compound; space group; theory; static refractive index n(0); ion-clamped dielectric constant; refractive index at 589 nm; optical anisotropy Δn in the long-wavelength limit; refractive-index anisotropy at 589 nm; E_onset (direct absorption, α = 1/μm) [eV]
MgSn5Te6; C2/m; r²SCAN shifted to the HSE06 gap with spin–orbit coupling; 6.11; 37.4; 4.16; 0.323; 0.281; 0.35
C14H13IN2PdS; P-1; r²SCAN+rVV10 shifted to the HSE06 gap; 2.09; 4.37; 2.41; 0.736; 1.231; 2.31